Simulation summary

| formula | case | functional | remark | result |
|---|---|---|---|---|
| self-trapped holes (a peroxide at charge +2) in amorphous In-Ga oxide (In:Ga = 1:5) | mean over sites at the top of the valence band | r2SCAN meta-GGA | a learned potential made the glass; not checked against measurements, and a related check on crystals missed | charge-state transition level (+2/0) under the CBM 1.89 eV; charge-state transition level (+2/0) referenced to the VBM 0.10 eV |
| O-site Cl dopant in low-density a-InGaZnO4 (5.24 g/cc) | at an O site originally bonded to Ga at 1.86 Å, Ga at 1.90 Å, Zn at 2.03 Å, Zn at 2.27 Å | HISS | a learned potential made the glass; not checked against measurements; one site in one model; one of its charges may have a lower form; the ion has left its site, so it's more like an interstitial near a neutral vacancy; it settled at another place or with other bonds; includes a lasting rearrangement of the glass; a lower form of another sort isn't counted | charge-state transition level (+1/−1) under the CBM -0.21 eV |